Relaxed structures from a DFT study of Hf on Si's site near the interface of HfO2 on Si(001)

They can include metastable forms and reference structures, such as a clean host or a free molecule. Learned potentials proposed many of the starting structures, and made any amorphous part.

A periodic cell (H4Hf40O90Si103, charge -2), relaxed in r2SCAN:
237
Lattice="10.8885 0 0 0 10.8885 0 -0.3885 -0.5417 31.6355" pbc="T T T"
O 1.397 9.356 0.075
O 1.16 4.128 0.271
Si 0.048 10.299 0.369
O 6.608 9.799 0.512
Si 2.375 3.053 0.568
Si 5.281 10.839 0.608
Si 10.861 5.194 0.676
Si 2.368 8.2 0.704
Si 7.422 3.168 0.815
Si 5.924 5.022 0.803
Hf 8.568 9.05 1.101
Si 1.157 1.239 1.663
Si 3.946 4.179 1.913
Si 3.88 9.472 1.939
Si 6.436 1.45 2.012
Si 9.303 4.016 1.966
Si 1.053 6.792 2.006
Si 6.883 6.885 1.965
Si 7.972 -0.013 3.074
Si 10.413 8.236 3.072
Si 2.476 -0.004 3.207
Si 10.721 2.575 3.16
Si 2.539 5.483 3.275
Si 5.32 8.128 3.256
Si 5.114 2.77 3.371
Si 8.064 5.405 3.411
Si 9.298 1.292 4.536
Si 1.169 4.019 4.54
Si 1.044 9.474 4.482
Si 3.815 1.315 4.65
Si 3.902 6.82 4.626
Si 6.65 9.562 4.554
Si 6.598 4.064 4.668
Si 9.412 6.816 4.67
Si 5.255 -0.029 5.947
Si 10.654 -0.045 5.918
Si 7.978 2.666 5.945
Si 2.469 8.176 5.902
Si 7.971 8.169 5.942
Si 2.484 2.698 5.981
Si 5.238 5.442 5.998
Si 10.737 5.395 5.956
Si 1.113 1.326 7.3
Si 6.615 1.321 7.328
Si 9.34 4.048 7.288
Si 3.876 4.054 7.338
Si 1.193 6.768 7.322
Si 6.613 6.823 7.312
Si 3.861 9.504 7.277
Si 9.324 9.5 7.33
Si 2.515 -0.018 8.63
Si 7.99 5.438 8.628
Si 7.965 -0.038 8.705
Si 5.257 2.69 8.684
Si 10.676 2.698 8.67
Si 2.54 5.42 8.713
Si 10.695 8.129 8.671
Si 5.222 8.151 8.658
Si 3.86 1.322 10.021
Si 9.336 1.345 10.04
Si 6.642 4.091 9.994
Si 9.338 6.758 10.038
Si 1.19 9.502 10.005
Si 6.574 9.49 10.047
Si 1.156 4.041 10.052
Si 3.92 6.779 10.06
Si 5.202 -0.03 11.396
Si 10.738 -0.011 11.356
Si 2.522 2.677 11.409
Si 7.997 2.755 11.361
Si 5.292 5.402 11.398
Si 10.705 5.412 11.42
Si 7.926 8.087 11.375
Si 2.545 8.153 11.382
Si 6.559 1.433 12.639
Si 9.336 9.492 12.603
Si 3.924 4.032 12.738
Si 1.23 6.767 12.743
Si 1.177 1.321 12.81
Si 9.352 4.061 12.81
Si 6.613 6.727 12.827
Si 3.866 9.487 12.806
Si 7.973 0.054 13.804
Si 10.676 8.145 13.961
Si 5.256 2.696 14.141
Si 2.64 5.415 14.101
Si 2.528 -0.029 14.204
Si -0.136 2.729 14.18
Si 7.988 5.372 14.218
Si 5.209 8.085 14.152
Si 6.676 9.602 15.15
Si 9.225 1.322 15.305
Si 9.468 6.764 15.421
Si 1.105 9.418 15.433
Si 1.309 4.097 15.526
Si 3.955 1.302 15.576
Si 6.585 4.02 15.611
Si 3.918 6.72 15.649
Si 8.111 8.346 16.418
Si 10.316 10.603 16.547
Si 5.554 -0.012 16.744
Si 0.338 5.871 16.72
Si 1.977 7.62 16.658
Si 7.672 2.292 16.787
Si 2.914 2.97 16.89
Si 5.145 5.203 17.104
O 9.17 9.49 17.201
O 6.628 1.109 17.347
O 6.979 7.644 17.317
O 4.037 4.015 17.6
O 10.585 0.425 18.017
H 8.373 2.842 17.976
O 5.011 9.884 17.96
H 2.16 8.057 18.061
O -0.012 5.417 18.236
O 2.356 2.339 18.298
O 5.744 5.756 18.534
Hf 5.984 7.999 19.015
Hf 9.223 10.231 19.3
Hf 0.991 1.397 19.444
O 7.724 8.972 19.391
O 1.683 10.301 19.526
O 3.92 7.897 19.57
Hf 3.688 10.003 19.687
O 10.572 2.839 19.774
O 8.581 6.145 19.837
O 8.085 0.904 19.878
O 4.323 1.073 19.914
O 5.973 3.015 20.024
Hf 10.122 4.859 19.971
Hf 3.929 3.182 20.157
O 10.123 8.746 20.295
Hf 6.837 4.962 20.431
O 2.488 4.575 20.465
O 5.504 9.749 20.612
O 8.506 3.774 20.65
O 6.525 7.132 20.737
O 10.49 0.379 20.774
Hf 6.242 0.934 20.756
O 4.824 5.071 21.035
O 2.082 1.979 21.051
Hf 3.353 6.631 21.127
Hf 8.392 7.849 21.163
Hf 9.219 2.01 21.376
O 0.368 5.282 21.539
Hf 0.87 9.587 21.462
O 1.537 7.653 21.558
O 2.961 10.072 21.616
O 7.674 9.875 21.856
O 7.323 1.946 22.184
O 4.035 2.905 22.204
Hf 1.69 3.819 22.274
O 4.44 7.681 22.32
O 9.166 6.352 22.405
O -0.211 2.842 22.543
O 6.915 4.938 22.486
O 5.253 0.492 22.619
Hf 3.21 0.878 22.716
Hf 5.73 9.128 22.73
O 3.05 5.453 22.919
O 10.226 8.742 22.853
Hf 0.193 6.771 22.993
O 1.089 -0.215 23.232
Hf 5.021 4.542 23.199
O 7.44 7.958 23.228
O 9.241 0.782 23.391
O 2.061 2.273 23.67
Hf 8.65 9.761 23.703
Hf 7.875 6 24.01
Hf 0.226 1.507 24.079
Hf 6.812 1.487 24.102
O 0.896 5.051 24.06
O 1.677 7.741 24.32
O 5.926 3.218 24.38
O 6.712 10.358 24.362
O 3.33 -0.234 24.455
O 5.772 5.988 24.505
O 4.997 8.598 24.737
O 9.972 6.657 24.83
Hf 2.643 6.015 24.957
O 3.686 4.261 25.069
O 8.583 4.422 25.231
Hf 1.663 9.599 25.238
O 0.294 2.886 25.532
O 5.185 1.306 25.628
O 8.872 9.63 25.693
O 0.749 0.43 25.768
O 8.018 1.524 25.767
Hf 10.571 4.831 25.786
O 7.699 7.062 25.807
Hf 4.76 10.265 25.907
Hf 5.729 7.269 26.07
Hf 4.445 3.008 26.359
O 3.741 6.82 26.474
O 1.47 5.709 26.566
Hf 9.454 7.784 26.564
O 0.358 8.742 26.663
O 3.028 9.54 26.751
Hf 7.877 3.284 26.897
O 6.005 4.151 26.893
O 6.256 9.21 26.991
Hf 8.04 -0.133 27.31
O 2.59 2.711 27.333
Hf 0.545 1.842 27.353
O 9.86 3.417 27.371
O 9.938 6.017 27.523
O 9.85 0.528 27.831
O 4.528 0.296 27.982
O 7.139 1.685 28.045
O 6.287 6.682 28.1
Hf 2.514 6.733 28.166
O 8.918 8.901 28.202
O 1.481 0.242 28.492
O 3.794 5.284 28.715
Hf -0.035 9.754 28.672
O 4.8 2.931 28.817
O 7.89 4.298 28.756
Hf 3.145 9.934 28.849
Hf 5.919 4.836 28.906
O 4.289 8.317 28.879
Hf 10.226 4.658 29.041
O 1.64 8.481 28.967
O 0.618 2.99 29.085
Hf 6.387 8.433 29.085
O 6.954 -0.483 29.179
Hf 2.592 3.617 29.171
O 1.318 5.391 29.183
Hf 5.689 1.131 29.32
O 10.307 10.282 30.46
O 4.473 -0.169 30.656
O 2.787 2.43 30.767
O 5.564 4.867 30.842
O 7.533 7.803 30.752
O 9.81 5.142 30.906
H 7.193 2.224 30.966
H 2.669 6.947 31.216
Si 5.947 7.568 31.542

A periodic cell (H4Hf40O90Si103, charge -1, net moment 1 μB), relaxed in r2SCAN:
237
Lattice="10.8885 0 0 0 10.8885 0 -0.3885 -0.5417 31.6355" pbc="T T T"
O 1.539 9.338 0.054
O 1.23 4.088 0.279
Si 5.356 10.583 0.335
Si 0.197 10.288 0.356
Si 2.453 3.017 0.532
Si 7.502 3.124 0.74
Si 5.89 4.921 0.747
Si 0.032 5.138 0.676
Si 2.483 8.159 0.681
Si 1.264 1.211 1.666
Si 6.543 1.248 1.77
Hf 9.152 9.061 1.776
Si 9.365 3.95 1.938
Si 6.833 6.764 1.916
Si 4.009 9.415 1.901
Si 4.03 4.039 1.953
Si 1.224 6.682 1.977
Si 2.608 -0.055 3.175
Si 7.95 -0.008 3.189
Si 10.788 2.519 3.152
Si 5.37 8.045 3.247
Si 5.256 2.56 3.272
Si 2.65 5.367 3.292
Si 8.115 5.378 3.327
Si 10.823 7.956 3.408
Si 1.231 3.943 4.549
Si 3.928 1.227 4.646
Si 9.386 1.258 4.571
Si 6.683 3.963 4.586
Si 3.973 6.741 4.644
Si 1.27 9.46 4.599
Si 6.691 9.455 4.591
Si 9.449 6.659 4.752
Si 10.74 10.785 5.939
Si 2.575 2.621 5.961
Si 8.058 2.625 5.959
Si 5.322 5.333 5.96
Si 10.805 5.27 6.018
Si 2.604 8.1 5.987
Si 8.043 8.092 5.972
Si 5.317 10.763 5.981
Si 1.199 1.268 7.306
Si 6.683 1.259 7.32
Si 3.943 3.987 7.327
Si 9.405 3.959 7.348
Si 1.249 6.704 7.338
Si 6.679 6.723 7.307
Si 9.399 9.438 7.339
Si 3.959 9.433 7.351
Si 2.577 -0.082 8.653
Si 8.032 -0.095 8.704
Si 5.315 2.625 8.679
Si 10.753 2.616 8.698
Si 2.602 5.353 8.712
Si 8.052 5.369 8.65
Si 5.312 8.063 8.685
Si 10.754 8.066 8.688
Si 3.916 1.27 10.03
Si 6.689 4.028 10.001
Si 1.24 9.447 10.019
Si 9.396 1.28 10.055
Si 1.215 3.987 10.063
Si 3.971 6.717 10.067
Si 9.387 6.705 10.051
Si 6.644 9.43 10.056
Si -0.1 -0.068 11.375
Si 5.256 -0.088 11.398
Si 2.577 2.625 11.421
Si 8.048 2.698 11.367
Si 5.338 5.344 11.405
Si -0.136 5.361 11.427
Si 7.983 8.036 11.395
Si 2.595 8.101 11.387
Si 6.602 1.385 12.643
Si 9.38 9.448 12.62
Si 3.961 3.991 12.749
Si 1.263 6.734 12.745
Si 1.222 1.278 12.817
Si 9.388 4.017 12.813
Si 6.65 6.683 12.831
Si 3.906 9.443 12.81
Si 8.007 0.007 13.824
Si -0.173 8.113 13.988
Si 2.666 5.38 14.107
Si 2.567 -0.07 14.218
Si -0.103 2.686 14.182
Si 5.296 2.661 14.152
Si 8.02 5.33 14.228
Si 5.244 8.046 14.161
Si 6.697 9.567 15.168
Si 9.255 1.289 15.31
Si 9.48 6.739 15.431
Si 1.322 4.068 15.522
Si 1.137 9.393 15.463
Si 3.978 1.283 15.581
Si 6.61 3.995 15.63
Si 3.933 6.695 15.65
Si 8.125 8.32 16.453
Si 10.331 10.577 16.578
Si 0.347 5.842 16.724
Si 1.996 7.586 16.679
Si 5.568 -0.029 16.756
Si 7.705 2.269 16.8
Si 2.916 2.948 16.892
Si 5.147 5.185 17.114
O 9.187 9.464 17.217
O 6.662 1.08 17.34
O 6.979 7.624 17.332
O 4.035 3.998 17.589
O 10.558 0.436 18.03
H 8.411 2.811 17.985
O 4.998 9.884 17.961
H 2.169 7.996 18.089
O -0.019 5.411 18.234
O 2.322 2.331 18.281
O 5.716 5.76 18.538
Hf 5.953 8.019 19.018
Hf 9.183 10.27 19.321
O 7.683 9.011 19.382
Hf 0.958 1.428 19.46
O 1.651 10.327 19.536
O 3.893 7.929 19.565
Hf 3.658 10.039 19.706
O 10.54 2.87 19.774
O 8.552 6.18 19.832
O 8.048 0.95 19.886
O 4.299 1.105 19.9
O 5.946 3.048 20.028
Hf 10.084 4.891 19.973
Hf 3.904 3.214 20.177
O 10.085 8.784 20.302
Hf 6.807 4.991 20.444
O 2.451 4.601 20.455
O 5.475 9.784 20.613
O 8.474 3.806 20.651
O 6.494 7.16 20.734
O 10.454 0.415 20.785
Hf 6.209 0.973 20.775
O 4.788 5.101 21.039
O 2.053 2.018 21.054
Hf 3.315 6.666 21.127
Hf 8.353 7.893 21.169
Hf 9.176 2.046 21.39
O 0.327 5.335 21.531
Hf 0.834 9.627 21.473
O 1.501 7.695 21.553
O 2.929 10.116 21.632
O 7.651 9.933 21.845
O 7.28 1.991 22.204
O 4.016 2.929 22.212
Hf 1.636 3.868 22.267
O 4.406 7.722 22.298
O 9.12 6.395 22.404
O -0.257 2.892 22.542
O 6.883 4.956 22.488
O 5.201 0.524 22.624
Hf 3.166 0.933 22.729
Hf 5.684 9.184 22.716
O 3.003 5.485 22.912
O 10.18 8.79 22.853
Hf 0.148 6.824 22.99
O 1.041 -0.167 23.241
Hf 4.979 4.573 23.205
O 7.396 8.013 23.218
O 9.198 0.84 23.408
O 2.01 2.342 23.665
Hf 8.604 9.816 23.708
Hf 7.836 6.043 24.004
Hf 0.184 1.563 24.09
Hf 6.801 1.559 24.144
O 0.837 5.104 24.053
O 1.621 7.799 24.305
O 5.903 3.292 24.422
O 5.722 6.058 24.444
O 6.686 10.433 24.361
O 3.247 -0.104 24.498
O 4.905 8.731 24.671
O 9.923 6.715 24.829
Hf 2.58 6.058 24.945
O 3.67 4.345 25.088
Hf 1.6 9.654 25.234
O 8.532 4.488 25.258
O 0.231 2.949 25.533
O 5.183 1.391 25.679
O 8.807 9.699 25.704
O 0.694 0.492 25.784
O 7.992 1.606 25.803
Hf 10.52 4.896 25.788
O 7.64 7.144 25.77
Hf 4.69 10.365 25.895
Hf 5.649 7.357 25.959
Hf 4.45 3.114 26.407
O 3.656 6.946 26.417
O 1.423 5.747 26.565
Hf 9.381 7.84 26.555
O 0.29 8.808 26.637
O 2.971 9.594 26.758
Hf 7.833 3.369 26.949
O 6.002 4.271 26.963
O 6.144 9.266 26.984
Hf 7.992 -0.067 27.329
O 2.541 2.784 27.315
Hf 0.504 1.929 27.356
O 9.834 3.497 27.4
O 9.903 6.094 27.53
O 9.793 0.607 27.859
O 6.062 6.811 27.898
O 4.459 0.326 27.968
O 7.102 1.754 28.082
Hf 2.473 6.79 28.141
O 8.887 8.973 28.202
O 1.416 0.319 28.504
O 3.782 5.349 28.646
Hf -0.109 9.802 28.638
O 4.732 2.964 28.722
O 7.872 4.4 28.794
Hf 3.019 10.026 28.82
O 1.552 8.542 28.927
Hf 10.243 4.733 29.046
Hf 5.966 5.092 28.975
O 4.124 8.306 28.998
Hf 6.095 8.501 29.019
O 6.855 -0.456 29.143
O 0.624 3.065 29.095
Hf 2.624 3.674 29.154
O 1.314 5.463 29.2
Hf 5.607 1.207 29.287
O 6.861 6.887 30.189
O 10.346 10.257 30.486
O 4.338 -0.146 30.583
O 2.831 2.415 30.726
O 5.251 4.687 30.818
H 7.313 2.266 30.889
O 9.848 5.132 30.944
H 2.774 6.886 31.205
O 5.938 8.847 31.281
Si 7.163 7.636 31.626

A periodic cell (H4Hf40O90Si103, charge -1, net moment 1 μB), relaxed in r2SCAN:
237
Lattice="10.8885 0 0 0 10.8885 0 -0.3885 -0.5417 31.6355" pbc="T T T"
Si 7.563 8.088 0.07
O 1.346 4.227 0.216
Si 0.958 10.362 0.38
Si 5.467 10.619 0.431
Si 2.549 3.143 0.524
Si 0.132 5.267 0.63
Si 2.807 8.292 0.553
Si 7.588 3.162 0.704
Si 5.91 4.889 0.717
Hf 9.53 9.599 1.031
Si 1.46 1.381 1.659
Si 6.674 1.297 1.781
Si 1.29 6.941 1.799
Si 9.457 4.035 1.874
Si 4.086 4.11 1.95
Si 6.78 6.732 1.873
Si 4.138 9.484 2.002
Si 10.722 8.286 3.036
Si 8.15 10.777 2.993
Si 10.827 2.574 3.098
Si 2.691 0.02 3.194
Si 5.326 2.615 3.23
Si 2.683 5.529 3.162
Si 8.191 5.463 3.254
Si 5.453 8.07 3.288
Si 1.298 4.049 4.44
Si 9.426 1.256 4.466
Si 6.746 4.043 4.516
Si 9.555 6.856 4.543
Si 1.255 9.506 4.482
Si 6.812 9.53 4.521
Si 4.007 1.317 4.632
Si 4.008 6.785 4.617
Si 5.393 -0.07 5.912
Si 10.788 -0.047 5.875
Si 2.621 2.721 5.895
Si 8.111 2.662 5.856
Si -0.043 5.404 5.861
Si 5.37 5.381 5.915
Si 2.617 8.168 5.896
Si 8.129 8.152 5.895
Si 1.244 1.342 7.231
Si 9.459 4.048 7.213
Si 6.737 6.788 7.234
Si 6.738 1.32 7.26
Si 3.993 4.044 7.289
Si 1.288 6.762 7.266
Si 3.994 9.494 7.261
Si 9.452 9.495 7.288
Si 2.618 -0.022 8.583
Si 8.075 -0.042 8.649
Si -0.101 2.697 8.608
Si 5.356 2.666 8.632
Si 8.093 5.412 8.573
Si -0.093 8.113 8.636
Si 5.344 8.118 8.609
Si 2.636 5.411 8.656
Si 6.729 4.075 9.947
Si 3.952 1.311 9.984
Si 9.435 1.348 9.987
Si 1.248 4.038 10.008
Si 9.421 6.744 9.994
Si 4.008 6.771 10.011
Si 1.28 9.5 9.961
Si 6.672 9.48 9.998
Si -0.073 -0.019 11.318
Si 8.074 2.735 11.324
Si 2.624 8.145 11.34
Si 8.006 8.072 11.34
Si 5.281 -0.053 11.362
Si 2.601 2.663 11.374
Si -0.111 5.397 11.385
Si 5.364 5.382 11.356
Si 6.628 1.417 12.612
Si 9.402 9.488 12.571
Si 3.986 4.023 12.71
Si 1.289 6.77 12.705
Si 1.245 1.312 12.779
Si 9.411 4.047 12.779
Si 6.672 6.717 12.79
Si 3.927 9.474 12.78
Si 8.022 0.026 13.802
Si -0.158 8.143 13.95
Si 5.306 2.68 14.128
Si 2.681 5.401 14.076
Si 5.257 8.066 14.131
Si 2.576 -0.047 14.193
Si -0.089 2.706 14.155
Si 8.032 5.354 14.196
Si 6.704 9.583 15.151
Si 9.273 1.302 15.296
Si 9.494 6.763 15.398
Si 1.14 9.413 15.446
Si 1.335 4.087 15.501
Si 3.987 1.294 15.57
Si 6.621 4.013 15.608
Si 3.946 6.708 15.628
Si 8.123 8.324 16.436
Si 10.325 10.58 16.583
Si 0.349 5.853 16.713
Si 2.005 7.6 16.658
Si 5.572 -0.03 16.759
Si 7.71 2.277 16.778
Si 2.912 2.951 16.89
Si 5.148 5.187 17.106
O 9.175 9.467 17.218
O 6.669 1.088 17.323
O 6.98 7.617 17.314
O 4.034 4.001 17.579
O 10.546 0.419 18.047
H 8.409 2.815 17.972
O 5.015 9.882 17.977
H 2.199 8.02 18.064
O -0.039 5.404 18.217
O 2.307 2.333 18.28
O 5.712 5.753 18.541
Hf 5.958 7.981 19.012
Hf 9.166 10.248 19.339
O 7.674 8.973 19.392
Hf 0.955 1.407 19.467
O 3.901 7.916 19.594
O 1.655 10.313 19.556
Hf 3.664 10.022 19.731
O 10.527 2.843 19.794
O 8.531 6.143 19.846
O 8.013 0.919 19.92
O 4.285 1.094 19.909
Hf 10.068 4.863 19.959
O 5.928 3.032 20.064
Hf 3.879 3.195 20.203
O 10.075 8.76 20.314
O 2.429 4.58 20.475
Hf 6.793 4.965 20.481
O 8.46 3.778 20.677
O 5.471 9.792 20.664
O 10.439 0.393 20.794
Hf 6.179 0.973 20.811
O 6.477 7.133 20.752
O 2.033 1.993 21.075
O 4.767 5.08 21.069
Hf 3.317 6.658 21.161
Hf 8.337 7.871 21.192
Hf 9.16 2.017 21.415
O 0.29 5.309 21.533
Hf 0.823 9.602 21.492
O 1.492 7.666 21.589
O 2.917 10.094 21.658
O 7.685 9.862 21.858
O 3.991 2.893 22.231
O 7.264 1.953 22.256
Hf 1.6 3.84 22.273
O 9.086 6.359 22.429
O 4.39 7.71 22.351
O 6.848 4.888 22.535
O 10.606 2.863 22.572
O 5.163 0.503 22.684
Hf 3.124 0.889 22.789
Hf 5.683 9.17 22.757
O 2.975 5.455 22.931
O 10.182 8.749 22.868
Hf 0.114 6.792 23.007
Hf 4.933 4.525 23.242
O 1.027 -0.177 23.252
O 7.371 7.968 23.258
O 9.199 0.802 23.434
O 1.985 2.327 23.691
Hf 8.612 9.781 23.738
Hf 7.8 6.001 24.024
Hf 0.167 1.535 24.119
O 0.799 5.068 24.066
Hf 6.758 1.489 24.184
O 6.725 10.383 24.317
O 1.561 7.772 24.364
O 5.782 3.193 24.483
O 5.675 6.024 24.466
O 3.167 -0.122 24.6
O 4.88 8.76 24.739
O 9.88 6.675 24.859
Hf 2.546 6.023 24.955
O 3.619 4.314 25.117
O 8.498 4.424 25.275
Hf 1.533 9.603 25.329
O 0.217 2.897 25.583
O 8.756 9.625 25.75
O 0.594 0.431 25.83
O 5.172 1.284 25.817
O 7.962 1.534 25.84
Hf 10.484 4.834 25.8
O 7.588 7.066 25.809
Hf 5.609 7.341 25.976
Hf 4.536 10.307 26.059
Hf 4.427 3.063 26.413
O 3.629 6.914 26.422
O 1.389 5.705 26.571
Hf 9.303 7.767 26.593
O 0.187 8.79 26.749
O 2.834 9.523 26.873
Hf 7.793 3.305 26.981
O 5.978 4.236 26.974
O 6.108 9.257 27.037
O 2.48 2.67 27.32
Hf 7.921 -0.118 27.363
Hf 0.444 1.838 27.412
O 9.792 3.396 27.431
O 9.873 6.013 27.535
O 6.023 6.811 27.926
O 9.735 0.482 27.975
O 4.314 0.196 28.135
O 7.043 1.703 28.111
Hf 2.441 6.72 28.133
O 8.797 8.863 28.278
O 3.762 5.279 28.625
O 1.295 0.177 28.697
O 4.674 2.887 28.668
Hf -0.193 9.642 28.713
O 7.85 4.364 28.802
O 1.457 8.38 28.95
Hf 5.953 5.079 28.968
O 0.59 2.981 29.131
Hf 2.599 3.608 29.131
Hf 10.22 4.664 29.052
O 4.093 8.254 29.079
Hf 6.078 8.475 29.088
Hf 2.922 9.908 29.121
O 6.822 -0.479 29.198
O 1.296 5.38 29.183
Hf 5.527 1.164 29.33
O 6.849 6.862 30.222
O 4.377 -0.166 30.693
O 2.889 2.39 30.715
O 5.246 4.625 30.783
O 10.267 9.812 30.806
H 7.369 2.302 30.854
O 9.846 5.171 30.916
H 3.166 6.933 31.193
O 1.961 9.194 31.312
O 6.005 8.841 31.379

A periodic cell (H4Hf40O90Si103, charge -1, net moment 1 μB), relaxed in r2SCAN:
237
Lattice="10.8885 0 0 0 10.8885 0 -0.3885 -0.5417 31.6355" pbc="T T T"
O 1.368 9.17 0.13
O 1.231 4.065 0.303
Si 5.348 10.603 0.328
Si 2.417 2.942 0.524
Si 10.865 10.037 0.471
Si 7.509 3.098 0.717
Si 5.881 4.884 0.72
Si 0.037 5.118 0.695
Si 2.462 8.1 0.685
Si 1.175 1.107 1.633
Si 6.582 1.219 1.769
Si 9.362 3.928 1.934
Si 4.034 3.972 1.93
Si 6.783 6.732 1.879
Si 3.998 9.404 1.867
Si 1.272 6.626 2.026
Hf 9.014 8.536 2.01
Si 8.058 10.75 3.038
Si 2.637 -0.034 3.147
Si 10.791 2.482 3.138
Si 5.364 8.032 3.229
Si 5.315 2.556 3.257
Si 2.692 5.3 3.298
Si 8.135 5.399 3.3
Si 0.158 8.089 3.437
Si 9.388 1.182 4.51
Si 1.251 3.904 4.532
Si 6.729 9.457 4.529
Si 3.967 1.241 4.622
Si 6.725 3.967 4.58
Si 4 6.709 4.634
Si 9.516 6.751 4.658
Si 1.425 9.512 4.686
Si 10.774 -0.101 5.928
Si 8.101 2.595 5.913
Si -0.053 5.302 5.936
Si 8.075 8.103 5.93
Si 5.361 10.766 5.937
Si 2.605 2.61 5.955
Si 5.363 5.325 5.956
Si 2.696 8.083 6.021
Si 1.233 1.265 7.302
Si 6.716 1.258 7.293
Si 3.973 3.982 7.315
Si 9.444 3.971 7.284
Si 1.276 6.7 7.314
Si 6.726 6.723 7.287
Si 9.43 9.434 7.316
Si 4.041 9.433 7.353
Si 2.619 -0.092 8.635
Si 8.091 5.357 8.621
Si 8.065 -0.094 8.682
Si -0.097 2.639 8.668
Si 5.345 2.617 8.661
Si 2.629 5.351 8.694
Si 5.376 8.062 8.687
Si 10.78 8.06 8.668
Si 3.948 1.264 10.017
Si 9.428 1.293 10.023
Si 6.719 4.024 9.979
Si 4.003 6.719 10.047
Si 9.418 6.696 10.032
Si 1.272 9.441 9.998
Si 1.248 3.989 10.053
Si 6.692 9.433 10.055
Si -0.07 -0.064 11.349
Si 5.287 -0.092 11.389
Si 2.607 2.62 11.409
Si 8.075 2.696 11.351
Si 5.366 5.34 11.386
Si -0.107 5.358 11.417
Si 8.023 8.03 11.386
Si 2.624 8.097 11.373
Si 6.63 1.384 12.634
Si 9.415 9.45 12.606
Si 3.99 3.988 12.736
Si 1.291 6.732 12.736
Si 1.247 1.274 12.803
Si 9.412 4.013 12.801
Si 6.675 6.68 12.817
Si 3.931 9.439 12.8
Si 8.031 -0.002 13.813
Si -0.144 8.115 13.98
Si 5.32 2.657 14.145
Si 2.689 5.372 14.097
Si 5.266 8.04 14.149
Si 2.589 -0.075 14.21
Si -0.081 2.679 14.17
Si 8.041 5.325 14.217
Si 6.714 9.563 15.161
Si 9.276 1.282 15.301
Si 9.498 6.741 15.418
Si 1.339 4.064 15.513
Si 1.159 9.392 15.464
Si 3.995 1.281 15.575
Si 6.63 3.993 15.625
Si 3.953 6.689 15.64
Si 8.138 8.315 16.449
Si 10.346 10.572 16.578
Si 0.36 5.838 16.717
Si 2.015 7.578 16.672
Si 5.581 -0.035 16.753
Si 7.724 2.262 16.79
Si 2.926 2.942 16.89
Si 5.16 5.18 17.11
O 9.199 9.459 17.216
O 6.68 1.073 17.33
O 6.994 7.62 17.331
O 4.045 3.994 17.581
O 10.563 0.433 18.03
H 8.431 2.8 17.977
O 5.008 9.883 17.962
H 2.195 7.982 18.082
O -0.017 5.406 18.226
O 2.325 2.328 18.278
O 5.722 5.758 18.536
Hf 5.958 8.014 19.014
Hf 9.184 10.27 19.321
O 7.682 9.012 19.384
Hf 0.962 1.426 19.463
O 1.653 10.325 19.541
O 3.896 7.927 19.57
Hf 3.66 10.037 19.712
O 10.542 2.867 19.778
O 8.556 6.179 19.838
O 8.047 0.948 19.889
O 4.301 1.104 19.903
O 5.945 3.047 20.038
Hf 10.086 4.889 19.968
Hf 3.904 3.212 20.191
O 10.083 8.784 20.305
O 2.448 4.598 20.463
Hf 6.807 4.989 20.452
O 5.472 9.784 20.623
O 8.476 3.805 20.653
O 6.494 7.157 20.733
O 10.453 0.415 20.786
Hf 6.209 0.967 20.782
O 4.784 5.099 21.045
O 2.052 2.013 21.062
Hf 3.312 6.665 21.135
Hf 8.351 7.894 21.174
Hf 9.176 2.044 21.394
O 0.319 5.333 21.534
Hf 0.83 9.626 21.482
O 1.497 7.694 21.564
O 2.924 10.117 21.64
O 7.645 9.934 21.85
O 7.277 1.988 22.207
O 4.008 2.927 22.224
Hf 1.629 3.867 22.275
O 4.406 7.719 22.303
O 9.112 6.395 22.412
O 6.878 4.957 22.496
O 5.193 0.524 22.637
O -0.262 2.889 22.551
Hf 3.155 0.93 22.743
Hf 5.679 9.185 22.724
O 2.996 5.484 22.922
O 10.171 8.785 22.855
Hf 0.138 6.821 22.998
Hf 4.974 4.571 23.214
O 7.388 8.014 23.222
O 1.025 -0.168 23.252
O 9.193 0.841 23.413
O 2.001 2.341 23.677
Hf 8.599 9.816 23.714
Hf 7.829 6.046 24.013
Hf 0.175 1.564 24.105
Hf 6.791 1.556 24.144
O 0.827 5.099 24.061
O 1.6 7.798 24.323
O 5.904 3.292 24.425
O 5.708 6.06 24.449
O 6.685 10.429 24.365
O 3.216 -0.106 24.516
O 4.887 8.74 24.674
O 9.91 6.711 24.837
Hf 2.57 6.056 24.956
O 3.658 4.34 25.105
O 8.522 4.486 25.263
Hf 1.567 9.646 25.263
O 0.22 2.942 25.555
O 5.164 1.39 25.677
O 8.812 9.699 25.709
O 0.659 0.484 25.808
O 7.986 1.6 25.807
Hf 10.511 4.89 25.799
O 7.624 7.146 25.779
Hf 4.661 10.368 25.906
Hf 5.632 7.363 25.96
Hf 4.423 3.102 26.424
O 3.637 6.957 26.424
O 1.411 5.744 26.572
Hf 9.371 7.839 26.568
O 0.279 8.796 26.684
O 2.939 9.601 26.778
Hf 7.815 3.366 26.945
O 5.982 4.266 26.962
O 6.124 9.271 26.98
Hf 7.975 -0.068 27.331
O 2.511 2.764 27.335
Hf 0.467 1.91 27.385
O 9.811 3.483 27.413
O 9.887 6.085 27.535
O 9.763 0.588 27.917
O 6.029 6.812 27.901
O 4.426 0.338 27.97
O 7.075 1.76 28.075
Hf 2.45 6.795 28.152
O 8.843 8.959 28.205
O 1.354 0.302 28.582
O 3.753 5.349 28.647
O 4.712 2.974 28.722
Hf -0.162 9.772 28.73
O 7.856 4.408 28.793
Hf 2.989 10.029 28.834
Hf 5.946 5.088 28.956
O 4.101 8.314 29.004
O 1.53 8.54 28.977
Hf 6.077 8.512 29.013
O 6.83 -0.443 29.134
O 0.591 3.062 29.115
Hf 10.212 4.73 29.058
Hf 2.592 3.673 29.163
O 1.287 5.459 29.201
Hf 5.583 1.211 29.287
O 6.91 6.956 30.181
O 4.311 -0.128 30.583
O 10.178 10.044 30.584
O 2.803 2.396 30.717
O 5.251 4.699 30.801
H 7.341 2.255 30.867
O 9.859 5.131 30.968
H 2.755 6.88 31.177
O 5.935 8.887 31.254
Si 7.189 7.728 31.611
